Simulation summary

Task: estimate the PW91 result for MnPd in #166 (remark: not the ground state).
Answer: DOS near EF (about ±0.2 eV) 0.701 states/eV per atom, mean Fermi velocity ⟨vF⟩ 5.098 10⁵ m/s, near-EF spin polarization -56.75 % and largest local magnetic moment (spin contribution) 4.028 μ_B
As measured, MnPd (CuAuI type, P4/mmm) has an ordered moment of 4.4 μB (for Mn, 298 K, neutron diffraction).

Task: estimate the DFT-PBE result for TiV2WN4 in #25 ((001) in-plane biaxial strain of +1.6%, no out-of-plane cell relaxation).
Answer: DOS near EF (about ±0.2 eV) 0.138 states/eV per atom, E(ε) − E(0) 11.84 meV atom⁻¹ and avg. in-plane stress (+ = tension) 12.51 GPa